DFT results

| Crystal | System | Theory | Remark | Result |
|---|---|---|---|---|
| fluorinated monoclinic HfO2(-111), with 18.3 F per nm² | Si atom (bonded to 3 H and N; Si-N 1.70 Å) of intact adsorbed trisilylamine, coverage 0.76 per nm² | PBEsol ΔSCF on r2SCAN+rVV10 geometries | not checked against measurements; the surface is metastable, as it has a lower form; a bond of the surface opens | Si 2p3/2 core-level shift (CLS) referenced to Si coordinated by 3 H and N in gas-phase SiH3(NSi2H6) 0.00 eV |
| beta-Si3N4 (0001) (clean surface) | Si atom (bonded to 4 O, and to N of the surface) of intact adsorbed Si(OEt)4, surface coverage 0.67 nm⁻² | r2SCAN ΔSCF on r2SCAN+rVV10 geometries | not checked against measurements; the surface is metastable, as it has a lower form; partly dissociated, with a bond stretched by over 18% | core-level Si 2p3/2 binding-energy shift (relative to Si bonded to 4 O in gaseous Si(OEt)4) 1.13 eV; initial-state part of the Si 2p3/2 shift (relative to Si bonded to 4 O in gaseous Si(OEt)4) 2.50 eV; final-state (screening) part of the Si 2p3/2 shift (relative to Si bonded to 4 O in gaseous Si(OEt)4) -1.37 eV |